Calculations on antifluorite magnesium germanide (Fm-3m, no. 225) with PET-MAD-S 1.6 (machine-learned potential) yield a formation energy per atom of -0.36 eV per atom. Experiment gives it a formation enthalpy of -114 kJ/mol, or -0.394 eV/atom.
Calculations on Fe2Ga3Ru (P4/mmm, no. 123) with AM05 (remark: doubtful: it includes the strain energy of another functional's geometry) yield a formation energy per atom of -0.17 eV per atom.
Calculations on ordered GaAlSb1.5P3.5 (Imm2, no. 44) with LDA (remark: doubtful: it includes the strain energy of another functional's geometry) yield a formation energy per atom of -0.02 eV per atom.
Calculations on Au9LiPd2 (P-3m1, no. 164) with OFR2 yield a formation energy per atom of -0.17 eV per atom.
Calculations on GaGeSbSe4 (R3m, no. 160) with r²SCAN+rVV10 yield a formation energy per atom of -0.32 eV per atom.
Calculations on AuNa4P2Rb (R-3m, no. 166) with PBEsol yield a formation energy per atom of -0.40 eV per atom.
Calculations on As2GaIn5P4 (P1, no. 1) with PET-OMAD-S+D3(BJ) (machine-learned potential) yield a formation energy per atom of -0.17 eV per atom.
Calculations on BiMoN3 (Cmcm, no. 63) with mBEEF yield a formation energy per atom of 0.20 eV per atom.
With RPA@r²SCAN, we obtain for ScNaS2 (R-3m) a formation energy per atom of -1.81 eV per atom.
With PBEsol, we obtain for C2Mo2SiTi (P63/mmc, no. 194) a formation energy per atom of -0.51 eV per atom.
With MS-PBEl, we obtain for Heusler InMgNi2 a formation energy per atom of -0.19 eV per atom.
With r²SCAN, we obtain for O5Sc2Sr3Te (P4/mmm, no. 123) a formation energy per atom of -3.23 eV per atom.
Calculations on NbCuAl (P4/nmm) with MACE-MPA-0 (machine-learned potential) yield a formation energy per atom of -0.12 eV per atom.
Calculations on Cl3IPt (C2/m, no. 12) with PET-MAD-S 1.6+D3(BJ) (machine-learned potential) (remark: doubtful) yield a formation energy per atom of -0.61 eV per atom.
Calculations on ordered Rb0.5Na0.5LiTe (P4mm, no. 99) with PET-OMat-S (machine-learned potential) yield a formation energy per atom of -1.02 eV per atom.
With r²SCAN, we obtain for ZrAg5O3 (P31m) a formation energy per atom of -0.90 eV per atom.